Q: What does DFT-r2SCAN give for Hᵢ in zinc-blende gallium antimonide (F4̄3m) (charge +1, C3v symmetry, atom: the defect's H, with 1 Sb and 1 Ga as neighbours)?
A: The ∠Sb–H–Ga is 179 degrees.